DFT results

monoclinic AgAuCuSn (P2<sub>1</sub>/m)
functional: r2SCAN
shortest distance between two atoms: 2.725 Å